1. tetragonal Ru2Al3 [No. 139], point defect Na_Ru: optB86b-vdW on r2SCAN geometries (remark: not checked against measurements) Na impurity formation energy, referenced to bulk Na and bulk Ru 3.31 eV